DFT results

Q: What does DD-r2SCANH give for germanium on the boron site (site 2 of 2) in SrB4O7 (Pmn21, no. 31) (1 out of 16)?
A: The calculated HOMO-LUMO gap is 4.335 eV, the total spin magnetic moment of the cell is 1 Bohr magnetons and the maximum site-projected spin moment is 0.175 Bohr magnetons.

Task: estimate the HSE06+D3(BJ) result for lead on the antimony site (site 3 of 4) in Bi2Sb4Se4Te5 (P1, no. 1) (1 out of 8).
Answer: calculated HOMO-LUMO gap 0.000 eV and calculated widest gap in the density of states around EF 0.268 eV

Task: estimate the r²SCAN result for arsenic on the tellurium site in cubic HgTe (F-43m, no. 216) (1 out of 16).
Answer: calculated HOMO-LUMO gap 0.000 eV

Task: estimate the TPSSh result for silicon on the phosphorus site (next to 2 Al and 2 B) in ordered Ga0.5Al1.5BP3 (C2, no. 5) (1 out of 18).
Answer: calculated HOMO-LUMO gap 0.430 eV, total spin magnetic moment of the cell 0.999 Bohr magnetons and maximum site-projected spin moment 0.162 Bohr magnetons

Task: estimate the HSE06 result for gallium on the zinc site (site 1 of 4) in Cd3Zn4O7 (Cm, no. 8) (1 out of 12).
Answer: calculated HOMO-LUMO gap 0.000 eV

Task: estimate the LDA result for antimony on the sulfur site (site 3 of 3) in Ca6S5 (C2/m, no. 12) (1 out of 15).
Answer: calculated HOMO-LUMO gap 0.000 eV

Task: estimate the PBEsol result for ordered In0.5Ga2.5NAs2 (Pm, no. 6).
Answer: calculated HOMO-LUMO gap 0.000 eV

Q: What does HSE06 give for platinum on the magnesium site in normal spinel MgAl2O4 (1 out of 8)?
A: The calculated HOMO-LUMO gap is 2.022 eV, the total spin magnetic moment of the cell is 2 Bohr magnetons and the maximum site-projected spin moment is 1.423 Bohr magnetons.